Computed values

Compound, Symmetry, Case, Functional, Remark, Surface energy [J/m²], measured
Mg2 O3 Zn1(001) surface, "Immm, orthorhombic", 18.1 Å film, PET-OMAD-S (machine-learned potential), -, 2.16, -
B1 lanthanum monotelluride(110) surface, -, 13.6 Å film, rVV10, doubtful: it includes the strain energy of another functional's geometry, 0.87, -
GeO2, I41/amd, "(001) surface, 4.6 Å film", PBEsol, -, 1.87, -
WMoN, Imma, "(110) surface, 7.5 Å film", r2SCAN, -, 2.86, -
O4 Si1 W1(100) surface, "Cmmm, orthorhombic", 6.4 Å film, PET-OMAD-S (machine-learned potential), -, 1.47, -
Ga2AlAs3, Imm2, "(100) surface, 10.2 Å film", PBEsol+D3(BJ), doubtful: it includes the strain energy of another functional's geometry, 0.98, -
α-quartz SiO2, P3221, "(0001) surface, 12.7 Å film", PBEsol, -, 2.40, "SiO2 (quartz, P3121): mean surface energy = 0.78 J/m² (powder)"
Ta3Ge2Si4, C222, "(001) surface, 6.6 Å film", PET-OMat-S (machine-learned potential), -, 2.09, -